compound	space group	system	observed	method	static dielectric constant
ZnS	P3m1	-2% biaxial strain in the (11-20) plane	unstrained ZnS (phase not stated): static permittivity = 8.7 (polycrystal, 298 K, DC)	PBEsol	8.8
β-beryllium nitride	-	-	-	r2SCAN	17.7
monoclinic MgH4O2I2	C2/m	-	-	PBEsol	5.9
hexagonal BaCdOSe	P63mc	-	-	PBEsol	11.9
tetragonal NaBa4CuC2O10	I-42m	at 3 GPa	-	PBEsol	14.0
SrZnOTe	P63mc	-	-	PBEsol	11.8
tetragonal strontium thioaluminate	I422	+0.8% (110) biaxial strain	-	r2SCAN	9.0
cubic K2SF6	Fm-3m	-	-	PBEsol	10.1